First-principles data

compound	symmetry	functional	result
Ag<sub>3</sub>Cl<sub>2</sub>F	Cmc2<sub>1</sub>	DFT-r2SCAN	mean electron effective mass 0.33 m_e
Sr<sub>6</sub>N<sub>2</sub>Te<sub>3</sub>	R-3c	r²SCAN+rVV10 shifted to the HSE06 gap	refractive index at long wavelengths 2.39; electronic permittivity 5.72; refractive index at 589 nm 2.59; birefringence at long wavelengths 0.047; birefringence at 589 nm 0.071; onset of direct absorption at 1 per μm 2.87 eV